Simulation summary

When vacancy-mediated Pd diffusion in IrAl in Pm-3m (Ir-site substitutional–vacancy pair, vacancy also on the Ir site) is calculated with DFT-r2SCAN (remark: not checked against measurements; the ideal crystal is unstable in this method), the impurity–vacancy binding energy (positive if attractive) is -0.09 eV.

When vacancy-mediated Mg diffusion in TiSi2 in Cmcm (replacing silicon, paired with a silicon vacancy, with a < c < b) is calculated with PBEsol on r²SCAN geometries (remark: not checked against measurements), the impurity–vacancy binding energy (positive if attractive) is 0.07 eV.

When vacancy-mediated Ga diffusion in Ti3SiC2 in P6_3/mmc (Si-site substitutional–vacancy pair, vacancy also on the Si site) is calculated with DFT-r2SCAN (remark: not checked against measurements), the impurity–vacancy binding energy (positive if attractive) is -0.02 eV.

We ran optB86b-vdW on r²SCAN geometries on vacancy-mediated Sb diffusion in AuAl2 in Fm-3m (Al-site substitutional–vacancy pair, vacancy also on the Al site) (remark: not checked against measurements) and found that its impurity–vacancy binding energy (positive if attractive) is 0.55 eV.

When W migration by the vacancy mechanism in TaN in P-62m (on Ta's site, paired with a vacancy of Ta) is calculated with DFT-r2SCAN (remark: not checked against measurements; may not be converged with the cell's size), the impurity–vacancy binding energy (positive if attractive) is 0.46 eV.

When K migration by the vacancy mechanism in ScAl in Pm-3m (on Al's site, paired with a vacancy of Al) is calculated with DFT-r2SCAN (remark: not checked against measurements), the impurity–vacancy binding energy (positive if attractive) is 0.56 eV.

We ran DFT-r2SCAN on W migration by the vacancy mechanism in RhAl in Pm-3m (on Al's site, paired with a vacancy of Al) (remark: not checked against measurements) and found that its impurity–vacancy binding energy (positive if attractive) is 0.33 eV.

We ran PBEsol on r²SCAN geometries on vacancy-mediated Y diffusion in RuTi in Pm-3m (Ti-site substitutional–vacancy pair, vacancy also on the Ti site) (remark: not checked against measurements) and found that its impurity–vacancy binding energy (positive if attractive) is 0.17 eV.